Simulation summary

Crystal, Case, Functional, Remark, "C 1s core ionization energy (relative to the vacuum level of the surface with no adsorbate, calibrated using one experimental peak) [eV]"
(101)-oriented α-cristobalite SiO2 with a single-silanol surface concentration of 4.9 × 10¹⁴ cm⁻², "C atom (in C10H24N3W; bonded to N and 3 C; one of 2 alike) of the adsorbed product of the step O-H* + W(NtBu)2(NMe2)2 → O-W(NtBu)2(NMe2)* + HNMe2, surface coverage 0.61 nm⁻²", PBEsol ΔSCF on r2SCAN+rVV10 geometries, "its lab check passed, but had no case like this; the product may have lower forms", 291.24